crystal  space group  case  method  remark  result
(201)-oriented K2Pb2Te3 surface  C2/c  -  r2SCAN+rVV10  -  surface energy 0.29 J/m2
MgHfO3  I4/mcm  -  HSE06  -  net magnetic moment 0.00 μB/atom
Pt5Se4  P21/c  (001) surface  RPBE  -  adsorption energy of H by RPBE 0.02 eV; adsorption energy of S by RPBE 0.46 eV; adsorption energy of H less that of S by RPBE -0.45 eV
(100)-oriented Hf3ZrC4 surface  Pm-3m  -  RPBE  on the HfC side of (100), N next to Hf, H to C and Hf  barrier to splitting gaseous NH3 in RPBE 0.41 eV; barrier to splitting adsorbed NH3 in RPBE 0.92 eV; transition-state energy for splitting NH3 in RPBE 0.406 eV